Computed values

Within rev-vdW-DF2, Rh(CH2CHCH2)3* → Rh(CH2CHCH2)2(CH2CHCH)* + H* on Rh(211) already carrying 7.9 × 10¹⁴ O adatoms/cm² (slab cell with a surface area of 1.78 nm²) (remark: this method missed its lab check on clean surfaces' barriers) is found to have an activation energy (E_a) relative to the adsorbed reactant state of 0.36 eV and a TS energy vs. gas-phase reactant of -1.58 eV.
Within rev-vdW-DF2, Ir(CH2CH)(ads) → Ir(ads) + CH2CH(ads) on Ir(100) (remark: this method missed its lab check) is found to have an activation energy (E_a) relative to the adsorbed reactant state of 0.44 eV.